DFT results

orthorhombic CuNa₂Sb (Cmcm, orthorhombic), temperature: 600, doping: 19 by r2SCAN meta-GGA => conductivity mass with 10¹⁹ electrons per cm³ at 600 K 0.37 mₑ, complexity factor with 10¹⁹ electrons per cm³ at 600 K 2.2, peak power factor with electrons at 600 K for 10 fs along the best axis 57.7 μW/(cm K²), conductivity mass with 10¹⁹ holes per cm³ at 600 K 0.71 mₑ, complexity factor with 10¹⁹ holes per cm³ at 600 K 2.3, peak power factor with holes at 600 K for 10 fs along the best axis 81.3 μW/(cm K²)